We ran PBEsol ΔSCF on r2SCAN+rVV10 geometries on a surface Ru atom (bonded to 9 Ru, and to C and Ru of the adsorbate; 0.1 Å above the adsorbate-free surface's top heavy atom; one of 2 alike) beside intact adsorbed (2,4-dimethylpentadienyl)(ethylcyclopentadienyl)ruthenium on bare Ru(0001) slab (coverage = 0.99/nm2) (remark: its lab check passed, but had no case like this; partly dissociated, with a bond stretched by over 18%) and found that its Ru 3d5/2 binding energy (referenced to the Fermi level, calibrated to one measured line) is 279.81 eV and its ruthenium 3d5/2 core-electron binding energy shift (ΔCEBE) from the same level in the substrate is -0.18 eV.